BiI3-type erbium(III) iodide was studied in hybrid DFT (HSE06) (remark: 4f levels left out), where its calculated band gap equals 3.73 eV.
HfNb3Ge [I4/mmm] was studied in DFT (r2SCAN), where its density equals 9.60 g/cm³, its cohesive energy equals 6.25 eV/atom and its states at Fermi level equals 0.789 per eV per atom.
Na3AcO3 [Pm-3m] was studied in DD-r2SCANH with spin-orbit coupling, where its excess of the least direct gap over the band gap by DD-r2SCANH equals 0.00 eV.
Within DFT (r2SCAN), MgPdCu [Pnma] is found to have an energy of formation of -0.37 eV per atom.
GdHSe [P-6m2] was studied in DFT (r2SCAN), where its volume equals 17.2 Å³ per atom.
Within DFT (r2SCAN), CaV4O5 [I4/m] is found to have an energy of formation of -2.39 eV per atom.
K2CuNbSe4 [Fddd] was studied in DFT (PBE), where its volume equals 30.4 Å³ per atom.
Sr2Mn3P3F [P4/nmm] was studied in r2SCAN+rVV10, where its energy of formation equals -1.57 eV per atom.
NbNS4 [P-1] was studied in r2SCAN+rVV10, where its calculated least direct gap equals 1.16 eV.
NaPt2AlO6 [C2] was studied in r2SCAN+rVV10, where its bulk modulus equals 72 GPa.
Within DFT (r2SCAN), TlS [Pa-3] is found to have a calculated band gap of 1.24 eV. Experiment gives TlS (I4/mcm) a band gap of 0.9 eV.
LaNi2Zn2 [I4/mmm] was studied in DFT (LDA), where its energy of formation equals -0.28 eV per atom.
Within DFT (r2SCAN), KF [Fm-3m] is found to have an electronic permittivity by r2SCAN of 1.94. In the lab, KF (Fm-3m) shows an electronic permittivity of 1.86 (low temperature).
Within r2SCAN+rVV10, Na3Al7P8 [P-3m1] is found to have an energy of formation of -0.53 eV per atom.
Within DFT (PBEsol), antiperovskite Lu3InN [Pm-3m] is found to have a calculated band gap of 0.00 eV.
ErNi4P2 [P42/mnm] was studied in DFT (r2SCAN), where its volume equals 12.5 Å³ per atom.
Within r2SCAN linear response, TlCoBr3 [R-3c] (transition: Néel) is found to have a Curie-Weiss temperature by linear response of -407 K, a magnon bandwidth by linear response of 76 meV and a magnon speed by linear response of 34.2 km/s.
Within DFT (PBE), Cr2TiO6 [Fddd] is found to have a net moment of 0.44 μB per atom.
Within DFT (r2SCAN), ScAl(BO3)2 [R-3] is found to have a shear modulus of 112 GPa and a Young's modulus of 284 GPa.
Within hybrid DFT (HSE06), CoPdBr5 [C2/c] is found to have a calculated least direct gap of 1.74 eV.
Within DFT (r2SCAN), CsRu2P2 [I4/mmm] is found to have a shear modulus of 34.9 GPa and a Young's modulus of 87 GPa.
Within DFT (r2SCAN), K2LiMgH6 [Fm-3m] is found to have a net moment of 0.00 μB per atom.
Within DFT (PBE), L21 Cu2TiAl is found to have a calculated band gap of 0.00 eV.
Within DFT (r2SCAN), ScPd2Al [P6_3/mmc] is found to have an energy of formation of -0.92 eV per atom.